At the HSE06 on r2SCAN geometries level, a Ga atom (neighbours O at 1.83, 1.84, 1.85 and 1.87 Å; nearest metal Ga at 3.03 Å; 4.59 Å from the defect) at an O vacancy (charge +1; the missing O was bonded to 3 Ga; nearest metals Ga at 1.9 Å, Ga at 2.2 Å, Ga at 2.3 Å, Ga at 3.3 Å and Ga at 3.4 Å) in amorphous Ga₂O₃ (remark: not checked against measurements; a learned potential made the glass; this method's Ga and In couplings were 30 to 70% too small in two measured radicals; the isotropic part lacks core polarization; this form is never the stable one in HSE06) shows an A_iso(⁶⁹Ga) of 51.9 MHz, a principal ⁶⁹Ga hyperfine coupling constant of smallest magnitude of 49.0 MHz, an intermediate-magnitude principal value of the ⁶⁹Ga hyperfine tensor of 49.2 MHz and a principal value of A(⁶⁹Ga) with the largest magnitude of 57.6 MHz.

According to transition-state theory on r2SCAN+rVV10, MoO2Cl2 adsorbed on bare (101̄0) face of ruthenium (supercell area 0.92 nm², p_gas = 10 Pa) (remark: r2SCAN+rVV10's magnetism here may be an artefact) has a log10 of the fractional coverage of physisorbed or chemisorbed intact molecules in equilibrium with the gas at 250 °C, not counting reactions of 0.0.

At the ωB97M-V without VV10//ωB97X-D3(BJ) level, gaseous ZrCpMe2 (name: (cyclopentadienyl)dimethylzirconium) (remark: not checked against measurements) shows an orientationally averaged static electronic polarizability of 19.0 Å³.

According to PBE0-D3(BJ)//ωB97X-D3(BJ), the gas-phase dissociation HNEtMe → C2H5 + NHMe (parent molecule: ethylmethylamine) (remark: not checked against measurements) has a bond dissociation energy D_0 of 3.31 eV.

According to RPBE//r2SCAN+rVV10, the etch step (*N)SiF3 + H2O(g) + H2O(g) → *NH + H2O(g) + SiF3(OH)(g) (H2O breaking the last Si-N back bond, with a second H2O as the proton's relay; once the site has reacted with 2 HF; the site also has a dative bond) on β-Si3N4(0001) with 6.0 NH2 and 6.0 NH per nm² (1.50 nm² cell) (remark: not checked against measurements; the reference surface relaxed to a lower form) has an E_ads of both molecules together before reaction (negative if bound) of -0.39 eV.

According to r2SCAN with HSE06 band edges, a N_{F} center in fluorite calcium fluoride has a lowest charge state that is stable of -2 e.

According to harmonic transition-state theory on rev-vdW-DF2, the surface reaction AlH(acac)(ads) → AlH(ads) + acac(ads) on Al/Ni-terminated NiAl(110) (acac: acetylacetonate) (remark: this method missed its lab check on barriers) has a log10 k_fwd (s⁻¹) at 200 °C of -1.3, a log10 k_fwd (s⁻¹) at 300 °C of 1.3, a log10 k_fwd (s⁻¹) at 400 °C of 3.1 and a log₁₀(k_−1/s⁻¹), reverse step, per site with θ = 1 for each reacting adsorbate, T = 300 °C of 10.3.

At the r2SCAN-D4//ωB97X-D3(BJ) level, the product complex of the gas-phase reaction HfCpCl3 + SiH(OSiH3)3 → HfHCpCl2 + SiCl(OSiH3)3 (singlet; second reactant: a molecular model of a hydride; surface modeled: silica) (remark: not checked against measurements) shows an enthalpy at 298 K with respect to the infinitely separated reactants of 52.5 kJ mol⁻¹.

At the ωB97M-V/SMD//B3LYP-D4 level, the fourth transition state in the aqueous cleavage of the Y-O bond of YCl2(H2O)-OY(OH)2(H2O) (a cluster model of Y2O3) by H2O2 (keeping its O-O bond) (3 further explicit waters, etchant at 1 mol/L, a path on which the metal first binds the new group; at this point: Y-O breaks) shows a Wiberg bond order (WBO) of the yttrium–oxygen bond to the leaving group of 0.06, an IAO charge on the central Y atom of 1.23 e and an IAO partial charge of the leaving oxygen atom of -0.69 e.

According to HISS, an N vacancy near the interface of Si2N2O on Si(001) (2.6 Å into the amorphous Si2N2O from interface 2, at a site bonded to 3 Si, Fermi level at the VBM of Si, against N2 molecules) (remark: one site in one model; the defect moves or rebonds away from this site; a lower state of another sort isn't counted; not checked against measurements) has a ΔHf (q = 0) of 3.83 eV and a ΔHf (q = -1) of 5.66 eV.

At the B2GP-PLYP-D3(BJ)//ωB97X-D3(BJ) level, the polar dissociation of an isolated SnH(SiH₃) molecule to SnH⁺ and SiH₃⁻ by electron impact (remark: not checked against measurements) shows an Eth (thermochemical, 0 K) of 8.21 eV.

At the RPBE//r2SCAN+rVV10 level, the reaction Sr* + F* + Al(CH3)3(g) → Sr(CH3)* + AlF(CH3)2(g) at a top Sr atom (originally bonded to 7 F) on SrF₂(111) (1.29 nm² surface cell) (remark: not checked against measurements) shows an energy change on ligand uptake of 1.16 eV.

At the HSE06 level, a Ta_{Ge} center in rhombohedral germanium telluride (remark: this method missed its lab check on levels) shows a zero-phonon energy for electron capture at a centre of charge +1 of 0.44 eV, a relaxation energy for electron capture in charge state +1 of 0.08 eV, a luminescence band maximum for radiative capture of an electron by the defect with charge +1 of 0.36 eV and an emission linewidth at 300 K for electron capture by the +1 charge state of 0.15 eV.

According to r2SCAN+rVV10, tetrakis(dimethylamido)hafnium adsorbed on a full inhibitor layer of hexafluoroacetylacetone (enol) (bound by Hhfac + OH* → C5HO2F6* + H2O; 2.5 per nm²) on amorphous HfO2 with 6.7 OH per nm² (1.19 nm² cell) (remark: one patch of a glass that a learned potential made) has a nearest-neighbour distance from the molecule's H to inhibitor F of 2.42 Å, a vertical distance of the precursor's Hf above the undisturbed layer's highest heavy atom of 2.1 Å and a net QTAIM (Bader) charge of the adsorbed species of 0.06 e.

At the r2SCAN+rVV10 level, the reaction Ru(PhEt)(Et-chd·H)* + H2 → RuH(PhEt)* + Et-chd·H2 on Cu2O(100) with 5.6 bridging OH per nm² (a model of copper's native oxide), carrying the product of O-H* + Ru(PhEt)(Et-chd) → O-Ru(PhEt)(Et-chd·H)* (1.43 nm² supercell) (remark: not checked against measurements; the gaseous product is hardly bound there; the path was followed in a higher electronic state) shows a reaction energy to the adsorbed products, relative to the separated reactants of -0.05 eV.

At the transition-state theory on optB88-vdW//r2SCAN+rVV10 level, the reaction [C2H3O2]* + MoO2Br2 → Br* + [C2H3O2]MoO2Br* at a full inhibitor layer of acetic acid (bound by AcOH + OH* → C2H3O2* + H2O; 5.4 per nm²) on amorphous Al₂O₃ with 7.2×10¹⁴ OH/cm² (supercell area 1.11 nm², p_gas = 10 Pa) (remark: not checked against measurements; a chelated product may be lower; from a constrained structure, not a true saddle; includes a rearrangement of the surface; one patch of a glass that a learned potential made; other bonds change too; the product can fall back, so it assumes a further step that takes 1 s; the reference layer relaxed to a lower form; the slab has a lower form; with estimated vibrations) shows a base-10 logarithm of the per-site net rate in s⁻¹ at 250 °C, assuming no competing reactions of -15.7, a base-10 logarithm of the per-site net rate in s⁻¹ at 400 °C, assuming no competing reactions of -15.3 and a base-10 logarithm of the per-site net rate in s⁻¹ at 550 °C, assuming no competing reactions of -15.0.